| formula | symmetry | method | remark | highest zone-centre vibration of the computed cell [cm⁻¹] |
|---|---|---|---|---|
| AuFe2C | No. 12 | PBEsol | doubtful: two programs disagree under PBEsol | 724.0 |